First-principles data

zinc-blende InP (space group F-43m), interstitial Sb, in the lowest form on its migration path
functional: PBEsol
remark: a rival form or path lies close; the same calculation in r2SCAN missed its lab check
diagonal component of the isotropic elastic dipole tensor, P11 = P22 = P33 (charge state +3, EF at VBM, positive for lattice expansion): 17.0 eV